Simulation summary

With r²SCAN+rVV10//rev-vdW-DF2, we obtain for Ta((CH3)3CN)(NH2) adsorbed on N-terminated ε-TaN(10-11) (remark: the same calculation in rev-vdW-DF2 missed its lab check) a formation energy (against Ta(s), CH4(g), NH3(g) and H2(g)) of -0.09 eV.